First-principles data

Calculations on Mg₂Mn₂S₃Se (Cm) with HSE yield a lattice constant a of 6.958 Å, a lattice parameter b of 4.050 Å, a lattice parameter c of 13.44 Å, a density ρ of 2.972 g cm⁻³, an average nearest-neighbour interatomic distance of 2.454 Å and an angle between the a and c axes of the conventional cell of 100.0 °.
With HSE06+D3, we obtain for C₆H₅BrN₂ (P1̄) (at 4 GPa) a calculated band-gap energy of 2.81 eV.
With r2SCAN+D3(BJ), we obtain for Ag₂BiSbO₄ (C2) (on the lattice of K2BiSbO4) a directionally averaged hole effective mass (harmonic mean) of 1.433 m₀.
With r²SCAN, we obtain for CuPt-ordered In₀.₅Ga₀.₅Sb a density ρ of 5.543 g cm⁻³, an average nearest-neighbour interatomic distance of 2.705 Å, a lattice constant a of 4.487 Å, a lattice parameter c of 22.06 Å and a minimum Ga–neighbor distance d_min of 2.656 Å.
With SevenNet-l3i5 (machine-learned potential), we obtain for Ir₂Pd₂SbAs (P4mm) a C11 of 190.8 GPa, a C12 of 123.7 GPa, a C13 of 124.9 GPa, a C33 of 241.9 GPa and a C44 of -21.51 GPa.
Calculations on MoAu2 (P6/mmm) with MACE-MPA-0 (machine-learned potential) (remark: without LO-TO splitting) yield a highest Γ-point phonon frequency of 164 cm⁻¹.
Calculations on ZnInGaSe₃Te (P1) with PET-OMAD-S (machine-learned potential) yield an atomic volume of 26.8 A^3/atom.
Calculations on Cd4SSe3 (Pmm2) with TASK yield a calculated smallest valence-to-conduction band gap at the same k-point of 2.055 eV.
Calculations on Ga₇AlTe₃Se₅ (P3m1) (-0.75% biaxial strain in the (0001) plane) with rev-vdW-DF2 yield an electron effective mass m* of 0.09 m₀.
With DFT-LDA, we obtain for BaAs (P6̄m2) an atomic volume of 34.0 A^3/atom.
With TM, we obtain for Ti₃MoRu₃Co (P4mm) a magnetic moment per atom of 0.23 Bohr magnetons per atom.
With GGA-PBEsol, we obtain for CrRuP (Pnma) (+1.6% biaxial strain in the (001) plane) a magnetic moment per atom of 0.00 Bohr magnetons per atom.
Calculations on CaSnN2 (Pmmn) with GGA-PBEsol yield an elastic-constant Debye temperature T_D of 406.4 K.
With LAK, we obtain for CsScS₂ (R3̄m) a directionally averaged hole effective mass (harmonic mean) of 0.591 m₀.
Calculations on Ir5Au (Cmmm) with DFT-LDA yield a DOS within ~0.2 eV of E_F of 1.301 states/eV per atom.
Calculations on Mg₂SnSiN₄ (Ama2) with GGA-PBEsol yield a directionally averaged hole effective mass (harmonic mean) of 1.134 m₀ and a relative energy E_rel (reference: I4̄2m ordering) of 37.09 meV/atom.